Simulation summary

Calculations on ZrCl4 on clean Cu(111) (coverage 1.14 per nm², intact) with r2SCAN+rVV10 yield a shortest interfacial Zr-Cu bond, adsorbate Zr to substrate Cu of 2.43 Å, a shortest interfacial Cl-Cu bond, adsorbate Cl to substrate Cu of 2.48 Å and a maximum adsorption-induced Zr–Cl bond length change of 0.155 Å.